First-principles data

Calculations on the band of the O-H stretch of weakly hydrogen-bonded OH bonded to Si (the higher in wavenumber of 2 such; 2 modes per cell) at the reacting site after the step Sn-O-H* + HfCl4 → Sn-O-HfCl3* + HCl (earlier: SnCl4 binds at O-H and loses Cl as HCl, then H2O replaces the grafted group's Cl with OH, releasing HCl (three times)) on α-cristobalite SiO2(101) with 4.9 single silanols per nm² (1.6 nm² cell) with r2SCAN+rVV10 (remark: not checked against measurements; the product may have lower forms) yield an infrared band strength per cell for out-of-plane polarisation of 27 km/mol.